Task: estimate the HISS result for a Si dangling bond with back-bonds to two Si and one Ge near the interface between the HfO2/SiO2 bilayer and Si0.5Ge0.5(001) pseudomorphic to Si (0.6 Å into the Si0.5Ge0.5 from interface 4, the lower (001) face of Si0.5Ge0.5 against SiO2, total charge +1, reaction: Si-H + H in a bond of the channel → bare Si + H2) (remark: one path at one site in one model; the same calculation in HSE06 missed its lab check).
Answer: energy of the initial configuration referenced to the lone neutral dangling bond, a free H2 molecule and a hole at the Si0.5Ge0.5 VBM 0.04 eV, transition state (TS) energy with the zero set at the non-interacting neutral dangling bond, gas-phase H2 and Si0.5Ge0.5 valence-band-edge hole 0.89 eV and product-state energy referenced to the neutral dangling bond alone, gaseous H2 and a hole at the valence band edge of Si0.5Ge0.5 0.55 eV

Task: estimate the one-shot HSE06 on r2SCAN+rVV10 orbitals and geometries result for a free-standing (-111) film of 6 cation layers cut from monoclinic (P21/c) HfO2 (with 2 H2O taken up on each face, doped with 1 Ti for Hf per 44 Å² cell, dopants in the outermost cation layer) (remark: not checked against measurements; sensitive to the arrangement of H; the k-mesh can miss a band edge).
Answer: E_vac − E_VBM at the surface closest to the dopants 7.39 eV, far-side ionization potential (IP) 7.23 eV, electron affinity (E_vac − EC), near-dopant face 2.27 eV, electron affinity χ on the far side of the film 2.12 eV and calculated bandgap energy (counting any surface states) 5.11 eV

Task: estimate the DFT (LDA) result for an untwisted (0°) GaS bilayer with AbbA BccB interlayer registry (εxx = εyy = +2%, atomic planes listed from the bottom, A/B/C for anions and a/b/c for cations) (remark: not checked against measurements).
Answer: valence-band maximum (VBM) vs. vacuum above the slab -5.961 eV and CBM energy referenced to the top-surface vacuum level -4.184 eV

Task: estimate the LC-ωPBE-D3(BJ)/SMD//B3LYP-D4 result for the aqueous cleavage of the Ge-N bond of GeF3-NHGe(OH)3 (a cluster model of the oxidised surface of a nitride of Ge) by acid hydrolysis with H3O⁺ (3 further explicit waters, etchant at 1 mol/L, associative path) (remark: this method missed its lab check; the change with temperature is unreliable; probably too high, as the hydronium must stay beside the bond).
Answer: log10(k_Eyring/s⁻¹) per bond at 80 °C with 1 mol/L etchant 4.6 and log10(k_Eyring/s⁻¹) per bond at 160 °C with 1 mol/L etchant 5.3

Q: What does DFT-r2SCAN give for a Zn atom (bonded to 4 O; 2.54 Å from the defect) at interstitial H (charge +1; as a hydroxyl; nearest metals Zn at 2.4 Å, Zn at 2.5 Å, Zn at 2.5 Å, Zn at 2.6 Å and In at 2.7 Å) in amorphous indium-zinc oxide (1:5 In:Zn) (remark: not checked against measurements; a learned potential made the glass; without the cell's charged background, about 0.2 eV higher per unit of positive charge; with the core hole its sign may differ)?
A: The ΔEB(Zn 1s, initial state) with respect to the pristine-film Zn average is -0.25 eV and the defect-induced initial-state shift in the Zn 1s binding energy of the same atom is -0.14 eV.

Task: estimate the rev-vdW-DF2 result for the band of the antisymmetric N-H stretch of hydrogen-bonded NH2 bonded to Si (one mode per cell) at the reacting site after the step N-H* + HfCl4 → N-HfCl3* + HCl on Si3N4 (amorphous, surface NH2: 4.3 nm⁻², surface NH: 4.3 nm⁻²) (supercell cross-section 1.2 nm²) (remark: not checked against measurements; one small patch, and a learned potential made the glass; the product may have lower forms).
Answer: IR intensity per cell with the field normal to the surface 6.5 km/mol

Q: What does B3LYP-D4/C-PCM give for the second transition state for NH3-assisted hydrolysis of the Si–Ge bond in the SiGe cluster model SiH2(OH)-GeH3 in aqueous solution (3 further explicit waters, etchant at 1 mol/L, associative path; at this point: Si-Ge breaks)?
A: The Si–Ge_LG distance (LG: leaving group) is 2.946 angstrom and the magnitude of the imaginary wavenumber is 77 cm⁻¹.

Task: estimate the DFT-r2SCAN result for C on Si's site next to interstitial Na in α-quartz SiO2 (P3221) (in its lowest form at each charge) (remark: the supercell may bias an open shell's anisotropy; not checked against measurements).
Answer: algebraically smallest eigenvalue of Pij, the elastic dipole tensor, in the 0 charge state (positive if the crystal expands) -4.8 eV, middle principal value of the elastic dipole tensor Pij at q = 0 (positive = expands the crystal) 2.4 eV and highest principal component of the elastic dipole tensor, P_max (charge state 0, positive for expansion of the host) 8.5 eV

Q: What does DFT-r2SCAN give for Rh migration by the vacancy mechanism in TiB2 (P6/mmm) (on Ti's site, paired with a vacancy of Ti)?
A: The q_Bader(Rh) at the transition state is -0.09 e, the μ(Rh) at the transition state is 0 μ_B, the relaxation volume at the saddle point is 5.1 Å3, the shortest Rh–B separation in the transition-state geometry is 2.25 angstrom and the shortest Rh–Ti separation in the transition-state geometry is 2.61 angstrom.

Q: What does LAK on r2SCAN geometries give for a Zn atom (bonded to 4 O; 2.51 Å from the defect) at an O vacancy (charge +2; the missing O was bonded to 2 Ga and 1 Zn; nearest metals Ga at 1.8 Å, Zn at 2.5 Å, Ga at 2.6 Å, Ga at 2.7 Å and Ga at 3.4 Å) in amorphous gallium-zinc oxide (1:1 Ga:Zn) (remark: such values missed their lab check; a learned potential made the glass; includes a lasting rearrangement of the glass)?
A: The C_Q(⁶⁷Zn) is -23.4 MHz.

Q: What does HISS give for Zn on Hf's site near the interface of amorphous HfO2 on amorphous InGa3Zn2O8 (0.1 Å into the amorphous InGa3Zn2O8 from interface 1, at a site bonded to 6 O) (remark: one site in one model; a metastable level in HSE06; includes a wider rearrangement of the stack; not converged with the cell's size; the same calculation in HSE06 missed its lab check)?
A: The trap energy ET − EV for the 0/-1 transition, with respect to the a-InGa3Zn2O8 valence band is 2.20 eV.

Q: What does r2SCAN+rVV10 give for wurtzite ZnO alloyed with Ca at 41.7% of the cation sites (0 GPa, one Zn28Ca20O48 quasirandom supercell, spatially uniform +P to −P switching through P6_3/mmc)?
A: The transition-state cell volume normalised by the number of cation sites is 26.43 Å3, the c/a ratio at the saddle point is 1.270 and the calculated bandgap energy (at the transition state) is 2.14 eV.

Q: What does PBEsol on HSE06 geometries give for a Si substitutional on Hf adjacent to a Zr substitutional on Hf in baddeleyite-type hafnium oxide (charge -1, spin 1/2, about C1 symmetry, nucleus: O with 1 Si at 1.70 Å, 1 Hf at 2.12 Å and 1 Zr at 2.14 Å, 1.7 Å from the atom with the most spin)?
A: The isotropic ¹⁷O hyperfine constant A_iso is -29.0 MHz, the anisotropic part b of the ¹⁷O hyperfine interaction (A∥ = a_iso + 2b) is -7.17 MHz, the ¹⁷O quadrupolar coupling constant CQ is 2.20 MHz and the net spin within the atom's Voronoi cell is 0.045 electrons.

Q: What does RPBE-D3//r2SCAN+rVV10 give for ZrCl4 adsorbed on fluorinated bixbyite Y2O3(111), with 9.3 F per nm² (coverage 0.52 per nm², intact) (remark: not checked against measurements; one of several forms of this termination)?
A: The adsorbate binding energy Eb (more negative = stronger binding) is -1.88 eV.

Q: What does harmonic transition-state theory on r2SCAN+rVV10//rev-vdW-DF2 give for the reaction HI* → H* + I* on Si-terminated tetragonal WSi2(112) precovered with 14.5 O per nm² (1.24 nm² cell) (remark: the same calculation in rev-vdW-DF2 missed its lab check on clean surfaces' barriers; the layer has a lower arrangement that the search missed; the barrier may be too high, as the path starts above the reactants' lowest state; the surface itself rearranges; the layer rearranges into a higher form than its reference, and a lower one may exist; may include a further rebuilding of the surface)?
A: The log10 of the reactive uptake coefficient at 300 °C, excluding site blocking by the layer is -16.8.

Q: What does r2SCAN+rVV10 give for the reaction Al* + F* + Zn(C2H5)2(g) → Al(C2H5)* + ZnF(C2H5)(g) at a top Al atom (originally bonded to 3 F and 3 O) on fluorinated (0001)-oriented alpha-phase Al2O3, fluorine areal density 10.2×10¹⁴ cm⁻² (restructured surface, 1.37 nm² supercell) (remark: not checked against measurements; a state may be metastable; the surface has many rebuilt forms, and lower ones may exist)?
A: The reaction energy ΔE for taking up the ligand is 0.69 eV.